DFT results

| Compound | Symmetry | Case | Theory | Result |
|---|---|---|---|---|
| YPtGe2 | Immm | - | r²SCAN | shear modulus 59 GPa; Young's modulus 152 GPa |
| Bi2Mg4O9 | P-3c1 | (0001) surface | r²SCAN | surface energy 1.27 J/m2 |